DFT results

DFT (PBEsol) gives a (110)-oriented surface of Cu2SnS2Se [Cmc21] (11.6 Å thick film) an ionization potential of 4.90 eV.